First-principles data

## IGZO (InGaZnO₄) (P2/m), V_{Ga}-V_{O} associate, Ga and Zn ordered in rows, charge 0, spin 1/2, on the O site with 2 Ga and 2 Zn at a mean 1.99 Å, about C1 symmetry, nucleus: O with 1 Ga at 1.88 Å and 1 Zn at 1.99 Å, with the most spin
r2SCAN on HSE06 geometries results
e²qQ/h for ¹⁷O: -10.8 MHz
spin density integrated over the atom's Voronoi cell: 0.690 electrons